At the PBEsol ΔSCF on r2SCAN+rVV10 geometries level, a surface Ga atom (bonded to 3 N, and to F of the adsorbate; 0.1 Å above the adsorbate-free surface's top heavy atom) beside reacted NF3 (split into N2 (with N from the slab, on Ga) and 3 × F (on Ga)) on bare GaN(10-10) (coverage 1.01 per nm²) (remark: its lab check passed, but had no case like this; its calibration, in a metal, may not carry over; other products may be lower) shows a binding energy Eb of the gallium 2p3/2 level with respect to the vacuum level of the surface without adsorbates (calibrated to one measured line) of 1121.24 eV.